Simulation summary

CaF2 (Fm-3m), Co substituting for Ca, 1 in 8; r²SCAN; net spin moment of the cell 3 μB; largest spin moment on one atom 2.790 μB